First-principles data

RPBE//rev-vdW-DF2 predicts that Al(Me-amd)Cl adsorbed on Al/Cu-terminated θ-CuAl2(101) (Me-amd: N,N'-dimethylacetamidinate) (remark: the same calculation in rev-vdW-DF2 missed its lab check) has an E_f [Al(s)/CH4(g)/NH3(g)/HCl(g)/H2(g) references] of 3.15 eV.

rev-vdW-DF2 gives CH3N(CH3)CH2CH adsorbed on Al-terminated NiAl(100) (remark: this method missed its lab check) a formation energy referenced to gas-phase CH4, NH3 and H2 of 2.09 eV.

optB88-vdW//rev-vdW-DF2 gives SiI on Si-precovered (15.6 nm⁻²), Si-terminated NiSi2(111) (1.15 nm² cell) (remark: the same calculation in rev-vdW-DF2 missed its lab check on clean surfaces; the surface itself rearranges) a formation energy referenced to gas-phase SiH4, HI and H2 of -0.83 eV and a ΔE_ads relative to the clean surface (positive = weaker adsorption) of 0.25 eV.

HSE gives an O vacancy near the interface of SiO2 on relaxed Si0.25Ge0.75(001) (3.1 Å into the amorphous SiO2 from interface 1, at a site bonded to 2 Si, Fermi level at the VBM of Si0.25Ge0.75, against O2 molecules) (remark: one site in one model; not checked against measurements) a defect formation energy in charge state 0 of 5.61 eV.

r²SCAN gives interstitial O near the interface of SiO2 on 4H-SiC(11-20) (1.7 Å into the 4H-SiC from interface 2, bonded to 3 Si at charge +2, bonded to 1 C + 1 Si at charge -2, Fermi level at the VBM of 4H-SiC, against O2 molecules) (remark: one site in one model; includes a wider rearrangement of the stack; the defect moves or rebonds away from this site; not converged with the cell's size; not checked against measurements) a defect formation energy in charge state +2 of -2.72 eV.

HISS predicts that a near-interface Si vacancy, SiO2 on relaxed (001) Si0.5Ge0.5 (1.8 Å into the Si0.5Ge0.5 from interface 2, at a site bonded to 1 Ge + 1 O + 2 Si, Fermi level at the VBM of Si0.5Ge0.5, against Si) (remark: one site in one model; not checked against measurements) has a defect formation energy in charge state -2 of 4.64 eV.

HSE gives F_i point defect near the interface of a-Al2O3 on a-InGaZn4O7 (3.7 Å into the amorphous Al2O3 from interface 1, bonded to 1 Al at charge +1, bonded to 2 Al at charge -1, Fermi level at the VBM of amorphous InGaZn4O7, against F2 molecules) (remark: one site in one model; not checked against measurements) a defect formation energy in charge state 0 of -0.84 eV and a defect formation energy in charge state -1 of -0.26 eV.

rev-vdW-DF2 gives SiH3SiH2* on Co/Si-terminated CoSi(100) bearing 0.6 pre-adsorbed 1,4-diisopropyl-1,4-diazabutadiene (iPr-dad) molecules per nm² (1.56 nm² cell, iPr-dad: 1,4-diisopropyl-1,4-diazabutadiene) (remark: this method missed its lab check on clean surfaces) a formation energy referenced to gas-phase SiH4 and H2 of -2.63 eV.